With r²SCAN, we obtain for CaGeTe₂ (Fd-3m) a median energy of optical excitations of 3.473 eV.

With AM05, we obtain for ordered Si₀.₅Ge₀.₅ (P-4m2) (+1.5% biaxial strain in the (100) plane) a median energy of optical excitations of 3.413 eV, a strain energy Es of 5.338 meV atom⁻¹ and a ⟨σ∥⟩ (tension positive) of 2.635 GPa.

With LDA, we obtain for chalcopyrite CdGeP₂ (+0.8% biaxial strain in the (110) plane) a median energy of optical excitations of 3.351 eV.

Calculations on Cu₂SiSe₃ (Cc) with GGA-PBEsol yield a median energy of optical excitations of 3.051 eV.

With N12, we obtain for Bi₂O₂Se (Immm) (on the lattice of Bi2O2S) a median energy of optical excitations of 3.862 eV.

With r²SCAN, we obtain for Pb3CdSe4 (Amm2) (at 4 GPa) a median energy of optical excitations of 3.070 eV.

Calculations on Sr₂Ca₂AsBiO (I4mm) (+1.5% biaxial strain in the (110) plane) with GGA-PBEsol yield a median energy of optical excitations of 3.369 eV, a strain energy Es of 3.750 meV atom⁻¹ and a ⟨σ∥⟩ (tension positive) of 1.573 GPa.

Calculations on KAlSe₂ (I4/mcm) (+1.2% biaxial strain in the (001) plane) with HSE06+BSE yield a median energy of optical excitations of 5.880 eV.

Calculations on ilmenite-type CaSnO₃ with BEEF-vdW yield a median energy of optical excitations of 8.773 eV.

Calculations on ordered CdS₀.₈Se₀.₂ (I4/m) (-1% uniaxial strain along [001]) with TM yield a median energy of optical excitations of 4.546 eV, a strain energy Es of 0.921 meV atom⁻¹ and a uniaxial stress (tension positive) of -1.241 GPa.

With WC, we obtain for CaHF (P4/nmm) a median energy of optical excitations of 8.387 eV.

Calculations on LiNbO3-type ZnGeO₃ (R3c) (-2.4% biaxial strain in the (11-20) plane, other dimensions held) with r²SCAN yield a median energy of optical excitations of 11.16 eV, a strain energy Es of 19.59 meV atom⁻¹ and a ⟨σ∥⟩ (tension positive) of -13.92 GPa.

Calculations on Mg2InSbO6 (R3) (+2% uniaxial strain along [0001]) with LAK yield a median energy of optical excitations of 10.05 eV, a strain energy Es of 3.075 meV atom⁻¹ and a uniaxial stress (tension positive) of 4.679 GPa.

With HSEsol, we obtain for SrSbAsO6 (P-31c) a median energy of optical excitations of 11.86 eV.

With HSE06+BSE, we obtain for ZnGa₂S₂TeSe (P1) a median energy of optical excitations of 5.105 eV.

Calculations on Zn5SeTe4 (I-4) with r²SCAN yield a median energy of optical excitations of 4.964 eV.

Calculations on LuAsO₄ (I4₁/amd) with N12 yield a median energy of optical excitations of 10.14 eV.

With HSE06+BSE, we obtain for ordered Sn₀.₂₅Ge₀.₇₅Se₀.₇₅Te₀.₂₅ (Amm2) a median energy of optical excitations of 1.724 eV.

With GGA-PBEsol, we obtain for CdGeZn2O4 (P2/m) (on the lattice of CdSnZn2O4) a median energy of optical excitations of 4.547 eV.

Calculations on HgGeS (P3m1) with HSE06+BSE yield a median energy of optical excitations of 3.137 eV.

With r²SCAN+D3(BJ), we obtain for AlSCl (R3m) (+1.6% uniaxial strain along [11-20], other dimensions held) a median energy of optical excitations of 8.513 eV, a strain energy Es of 1.570 meV atom⁻¹ and a uniaxial stress (tension positive) of 1.505 GPa.

Calculations on Tl₂ZnF₄ (I4/mmm) (+2% biaxial strain in the (001) plane) with r²SCAN yield a median energy of optical excitations of 7.802 eV, a strain energy Es of 2.902 meV atom⁻¹ and a ⟨σ∥⟩ (tension positive) of 1.547 GPa.

Calculations on HgZn₅S₅Se (P3m1) (-0.8% uniaxial strain along [0001]) with AM05 yield a median energy of optical excitations of 5.582 eV.

With r²SCAN, we obtain for SrCaAl₂O₅ (Cm) a median energy of optical excitations of 11.14 eV.